Simulation summary

Within r²SCAN, a (100)-oriented surface of tetragonal Li2EuGeSe4 [I-42m, #121] is found to have a valence band maximum below the vacuum level of 4.65 eV.
A (111)-oriented surface of cubic Mg3N2 was studied in r2SCAN+rVV10, where its valence band maximum below the vacuum level equals 3.56 eV.
Within r²SCAN, a (2-11)-oriented surface of triclinic Gd3CuO6 [P-1, #2] is found to have a valence band maximum below the vacuum level of 5.83 eV.
Within r2SCAN+rVV10, the (112) surface of BeP2 [I41/amd] is found to have a valence band maximum below the vacuum level of 5.25 eV.
Within r2SCAN+U, a (0001)-oriented surface of ilmenite-type MnGeO3 [R-3, #148] is found to have a valence band maximum below the vacuum level of 4.53 eV.
Within r²SCAN, a (100)-oriented surface of spinel MgIn2S4 is found to have a valence band maximum below the vacuum level of 6.15 eV.
A (0001)-oriented surface of trigonal Na2SO3 [P-3, #147] was studied in r²SCAN, where its valence band maximum below the vacuum level equals 4.46 eV.
Within r²SCAN, a (010)-oriented surface of orthorhombic Sr3As4 [Fdd2, #43] is found to have a valence band maximum below the vacuum level of 3.50 eV.
Within r2SCAN+rVV10, a (001)-oriented surface of monoclinic ThTe3 [P21/m, #11] is found to have a valence band maximum below the vacuum level of 5.84 eV.
Within r²SCAN, the (110) surface of Ca2Ru2O7 [Fd-3m] is found to have a valence band maximum below the vacuum level of 5.14 eV.
Within r²SCAN, the (0001) surface of Ra3ZnO4 [R-3c] is found to have a valence band maximum below the vacuum level of 3.00 eV.
The (010) surface of K2ZnO2 [Ibam] was studied in r²SCAN, where its valence band maximum below the vacuum level equals 2.69 eV.